Computed values

According to r2SCAN+rVV10, bis(ethylcyclopentadienyl)ruthenium adsorbed on amorphous TiO2 with 4.1 OH per nm² (1.46 nm² cell) (remark: not checked against measurements; one patch of a glass that a learned potential made) has a molecular adsorption energy (negative if bound) of -1.26 eV. According to rev-vdW-DF2//r2SCAN+rVV10, bis(cyclopentadienyl)ruthenium adsorbed on a full inhibitor layer of ethanol (bound by EtOH → C2H5O* + ½ H2; 6.7 per nm²), less one molecule per cell, on bare TiN(100) (1.78 nm² cell) (remark: not checked against measurements; its electronic state is in doubt) has a molecular adsorption energy (negative if bound) of -0.61 eV. At the rev-vdW-DF2//r2SCAN+rVV10 level, AlCl3 adsorbed on amorphous SiO2 with 4.1 OH per nm² (1.45 nm² cell) (remark: not checked against measurements; one patch of a glass that a learned potential made; the reference surface relaxed to a lower form; the slab has a lower form) shows a molecular adsorption energy (negative if bound) of -1.67 eV. According to optB88-vdW//r2SCAN+rVV10, MoCl5 adsorbed on a full inhibitor layer of (dimethylamino)dimethyl(octyl)silane (bound by SiMe2(nOct)(NMe2) → SiC11H26N* + CH3*; 1.3 per nm²) on clean tungsten (110) surface (1.48 nm² of surface per supercell) (remark: not checked against measurements; the inhibitors move aside, over an unknown barrier) has a molecular adsorption energy (negative if bound) of -5.34 eV. At the optB88-vdW//r2SCAN+rVV10 level, (cyclopentadienyl)tris(dimethylamido)hafnium adsorbed on a full inhibitor layer of trimethylamine (bound by NMe3 → C3H8N* + ½ H2; 3.2 per nm²) on clean ruthenium (0001) surface (1.57 nm² of surface per supercell) (remark: not checked against measurements) shows a molecular adsorption energy (negative if bound) of -0.99 eV. According to r2SCAN+rVV10, (cyclopentadienyl)tris(dimethylamido)hafnium adsorbed on a full inhibitor layer of CF3COOH (bound by CF3COOH → C2O2F3* + ½ H2; 6.1 per nm²) on clean copper (111) surface (1.48 nm² of surface per supercell) (remark: not checked against measurements; the adsorbed precursor is ionized, so this holds only at about one per cell) has a molecular adsorption energy (negative if bound) of -1.04 eV. At the r2SCAN+rVV10 level, MoO2Cl2 adsorbed on a full inhibitor layer of methanesulfonic acid (bound by MeSO3H + NH2* → CH3SO3* + NH3; 3.4 per nm²) on amorphous Si₃N₄ with 4.3 NH₂ and 4.3 NH per 100 Å² of surface (1.16 nm² of surface per supercell) (remark: not checked against measurements; one patch of a glass that a learned potential made; the slab has a lower form) shows a molecular adsorption energy (negative if bound) of -0.80 eV. According to optB88-vdW//r2SCAN+rVV10, bis(ethylcyclopentadienyl)ruthenium adsorbed on a full inhibitor layer of acetylacetone (enol) (bound by Hacac + OH* → C5H7O2* + H2O; 3.3 per nm²), less one molecule per cell, on amorphous HfO₂ with 6.7 OH per 100 Å² of surface (1.19 nm² of surface per supercell) (remark: not checked against measurements; crowded by its periodic images; one patch of a glass that a learned potential made) has a molecular adsorption energy (negative if bound) of -1.03 eV. At the optB88-vdW//r2SCAN+rVV10 level, MoCl5 adsorbed on a full inhibitor layer of CF3COOH (bound by CF3COOH + OH* → C2O2F3* + H2O; 3.6 per nm²) on amorphous Al₂O₃ with 7.2 OH per 100 Å² of surface (1.11 nm² of surface per supercell) (remark: not checked against measurements; includes a rearrangement of the surface; one patch of a glass that a learned potential made; the slab has a lower form) shows a molecular adsorption energy (negative if bound) of -0.96 eV. According to r2SCAN+rVV10, HfCl4 adsorbed on a-MoO₃ with 4.1 OH/nm² (Mo native oxide model) (1.46 nm² of surface per supercell) (remark: not checked against measurements; one patch of a glass that a learned potential made) has a molecular adsorption energy (negative if bound) of -1.16 eV. According to r2SCAN+rVV10, HfCl4 adsorbed on a full inhibitor layer of aniline (bound by aniline + OH* → C6H6N* + H2O; 4.2 per nm²) on Cu₂O(100) with 5.6 bridging OH/nm² (model of native copper oxide) (1.43 nm² of surface per supercell) (remark: not checked against measurements; the adsorbed precursor has a lower state, perhaps behind a barrier) has a molecular adsorption energy (negative if bound) of -0.50 eV. At the rev-vdW-DF2//r2SCAN+rVV10 level, MoO2Cl2 adsorbed on a full inhibitor layer of aniline (bound by aniline → C6H6N* + ½ H2; 2.6 per nm²), less one molecule per cell, on clean molybdenum (110) surface (1.54 nm² of surface per supercell) (remark: not checked against measurements) shows a molecular adsorption energy (negative if bound) of -5.10 eV.